DFT results

formula & system & theory & remark & result \\
\hline
bare W(110) & reaction N2H4 → NHNH2* + H* (dissociative adsorption), 1.13 nm² cell & transition-state theory on r²SCAN+rVV10 & this method missed its lab check on barriers & log10 of the rate constant in s⁻¹ from the adsorbed state at 100 °C 7.0; log10 of the rate constant in s⁻¹ from the adsorbed state at 200 °C 8.2; log10 of the rate constant in s⁻¹ from the adsorbed state at 300 °C 9.0; log10 of the rate constant in s⁻¹ from the adsorbed state at 400 °C 9.6 \\
otherwise H-covered Si(110) & reaction F* + H* → HF(g) (recombinative desorption) at two bonded surface atoms (Ge-F and Ge-H), 1.25 nm² cell & transition-state theory on rev-vdW-DF2//r²SCAN+rVV10 & r2SCAN+rVV10 missed its lab check on barriers & log10[k(400 °C)/s⁻¹] -0.8; log10[k(600 °C)/s⁻¹] 2.5; log10[k(800 °C)/s⁻¹] 4.5; log10[k(1000 °C)/s⁻¹] 5.9 \\
α-cristobalite SiO2(101) with 4.9 single silanols per nm² & etch step (*CH2)2(*O)SiF + HF(g) + H2O(g) → (*CH2)(*O)SiF2 + *CH3 + H2O(g) (HF breaking the Si-C back bond, with H2O as the proton's relay; CH2 in place of two of the site's O neighbours), 1.63 nm² cell & transition-state theory on ωB97M-V//r²SCAN+rVV10 & r2SCAN+rVV10 missed its lab check on barriers & log10 of the rate constant (s⁻¹) from the adsorbed state at 25 °C -24.8; log10 of the rate constant (s⁻¹) from the adsorbed state at 250 °C -9.0; log10 of the rate constant (s⁻¹) from the adsorbed state at 600 °C -0.6 \\
otherwise hydrogen-terminated Si(110) surface & reaction Ge2H6(g) → Ge2H5* + H* (dissociative adsorption) at two top atoms that surface each other across a trough (bare Si and bare Si), surface supercell of 1.25 nm² & transition-state theory on HSE06-D3(BJ)//r²SCAN+rVV10 & r2SCAN+rVV10 missed its lab check on barriers; a barrierless path may exist & log10 of the rate constant in s⁻¹ from the adsorbed state at 800 °C 12.0; log10 of the rate constant in s⁻¹ from the adsorbed state at 1000 °C 12.1 \\
4H-SiC(0001) with a monolayer of OH (one on each top-layer Si) & etch step (*C)3Si(OH) + HF(g) + HF(g) → (*C)2SiF(OH) + *CH + HF(g) (HF breaking the Si-C back bond, with a second HF as the proton's relay), in-plane cell area of 0.98 nm² & transition-state theory on HSE06-D3(BJ)//r²SCAN+rVV10 with a ωB97M-V cluster correction & r2SCAN+rVV10 missed its lab check on barriers; on the hexagonally stacked one of this polytype's two terraces & log10 of the rate constant in s⁻¹ for reaction from the adsorbed state at 25 °C -47.6; log10 of the rate constant in s⁻¹ for reaction from the adsorbed state at 250 °C -21.8; log10 of the rate constant in s⁻¹ for reaction from the adsorbed state at 600 °C -8.1 \\
otherwise clean Si$_{0.75}$Ge$_{0.25}$(001) in its 2×1 reconstruction & reaction H* + H* → H2(g) (recombinative desorption) at the two atoms of one dimer (Si-H and Si-H), surface supercell of 2.41 nm² & transition-state theory on r²SCAN+rVV10 & this method missed its lab check on barriers; one random arrangement of the alloy & log10[k(400 °C)/s⁻¹] -4.4; log10[k(600 °C)/s⁻¹] -0.3; log10[k(800 °C)/s⁻¹] 2.3; log10[k(1000 °C)/s⁻¹] 4.1 \\
AlN(10-10) with full NH$_{2}$ coverage of the surface Al sites and full H coverage of the surface N sites (one per site) & reaction N-AlMe2* + H → N-AlMe* + CH4 (ligand's removal by a hydrogen atom; following N-H* + AlMe3 → N-AlMe2* + CH4; the grafted Al is bonded to one N and one NH2 of the surface), surface supercell of 0.93 nm² & transition-state theory on r²SCAN+rVV10 & not checked against measurements & log10 of the rate constant in s⁻¹ from the adsorbed state at 300 °C 5.4; log10 of the rate constant in s⁻¹ from the adsorbed state at 400 °C 6.6 \\
β-Si$_{3}$N$_{4}$(0001) slab capped with 6.0 NH$_{2}$/nm² and 6.0 NH/nm² & etch step (*N)ZrF3 + HF(g) → *NH + ZrF4(g) (HF breaking the last Zr-N back bond; once the site has reacted with 2 HF; Zr in place of the reacting Si atom; the site also has a dative bond to *NH2), in-plane cell area of 1.50 nm² & transition-state theory on HSE06-D3(BJ)//r²SCAN+rVV10 with a ωB97M-V cluster correction & r2SCAN+rVV10 missed its lab check on barriers; a lower adsorbed state, with the proton already passed, may exist; the products lie above the transition state & log10 of the rate constant in s⁻¹ for reaction from the adsorbed state at 25 °C -4.7; log10 of the rate constant in s⁻¹ for reaction from the adsorbed state at 250 °C 2.7; log10 of the rate constant in s⁻¹ for reaction from the adsorbed state at 600 °C 6.6 \\
amorphous HfO2 with 6.7 F per nm² & ligand transfer F* + Ga(NMe2)3 → NMe2* + GaF(NMe2)2, which hands NMe2 to a top Hf atom (originally bonded to 5 F and 1 O), 1.19 nm² cell & transition-state theory on r²SCAN+rVV10 & this method missed its lab check on barriers; a higher saddle may lie on the way; a lower path may exist; one patch of a glass that a learned potential made; the products lie above the transition state; the surface is metastable, as it has a lower form & log10 of the rate constant (s⁻¹) from the adsorbed state at 150 °C -8.7; log10 of the rate constant (s⁻¹) from the adsorbed state at 250 °C -4.5; log10 of the rate constant (s⁻¹) from the adsorbed state at 350 °C -1.6 \\
mixed SH- and H-terminated Ge(100)-(2×1), one of each on every dimer, SH all on one side of the dimer row & reaction S-H* + Hf(NMe2)4 → S-Hf(NMe2)3* + HNMe2 (first ligand exchange), surface supercell of 1.28 nm² & transition-state theory on ωB97M-V//r²SCAN+rVV10 & r2SCAN+rVV10 missed its lab check on barriers; a barrierless path may exist; the reference surface relaxed to a lower form & log10 of the rate constant in s⁻¹ from the adsorbed state at 100 °C 11.0; log10 of the rate constant in s⁻¹ from the adsorbed state at 200 °C 11.3; log10 of the rate constant in s⁻¹ from the adsorbed state at 300 °C 11.5; log10 of the rate constant in s⁻¹ from the adsorbed state at 400 °C 11.7 \\